DFT results

Calculations on the reaction O-H* + Si2H6 → O-SiH2(SiH3)* + H2 on methylated amorphous SiO₂ with 2.8 Si-CH₃/nm² and 1.4 OH/nm² (model of SiOCH) (supercell area of 1.45 nm²) with rev-vdW-DF2//r2SCAN+rVV10 (remark: r2SCAN+rVV10 missed its lab check on barriers; one patch of a glass that a learned potential made; the slab may have a lower form) yield a barrier height measured from the adsorbed state of 1.60 eV and an apparent barrier (transition state vs. separated reactants) of 1.18 eV.
With ωB97M-V//r2SCAN+rVV10 with a CCSD(T) cluster correction, we obtain for the etch step (*Ge)(*GeH)(*Si)SiH + HF(g) + H2O(g) → (*Ge)(*GeH)(*Si)SiF + H2(g) + H2O(g) (HF replacing H, with H2O as the proton's relay) on Si0.5Ge0.5(100)-(2×1), with one H on each dimer atom (at a site where one Si atom starts bonded to H at 1.49, Si at 2.36, Ge at 2.40, Ge at 2.45 Å, 1.22 nm² cell) (remark: r2SCAN+rVV10 missed its lab check on barriers; one random arrangement of the alloy) a barrier height measured from the adsorbed state of 1.39 eV, an energy of the transition state relative to the isolated reactants of 0.73 eV, a transition-state energy relative to the adsorbed products of 2.07 eV and an overall barrier height with desorption, max(Ej − Ei) for state j after state i of 1.39 eV.
Calculations on the reaction N-H* + SiMe3(NMe2) → N-SiMe3* + HNMe2 (SiMe3(NMe2) = (dimethylamino)trimethylsilane) on 2×1 reconstruction of Si(100) with one NH₂ and one H coadsorbed on each dimer and NH₂ at the same end of every dimer in a row (supercell area of 1.18 nm²) with optB88-vdW//r2SCAN+rVV10 (remark: r2SCAN+rVV10 missed its lab check on barriers) yield a barrier height measured from the adsorbed state of 1.25 eV and an apparent barrier (transition state vs. separated reactants) of 0.57 eV.
With HSE06-D3(BJ)//r2SCAN+rVV10, we obtain for the reaction N-H* + Ru(PhEt)(Et-chd) → N-Ru(Et-chd)(PhEt·H)* (Ru(PhEt)(Et-chd) = (1-ethyl-1,4-cyclohexadiene)(ethylbenzene)ruthenium) on AlN(0001) fully covered by NH₂ and NH₃ in a 3:1 ratio, one per top Al site (supercell area of 1.00 nm²) (remark: r2SCAN+rVV10 missed its lab check on barriers; a lower path may exist; crowded by its periodic images; the polar slab has an unscreened field) a barrier height measured from the adsorbed state of 3.21 eV and an apparent barrier (transition state vs. separated reactants) of 2.26 eV.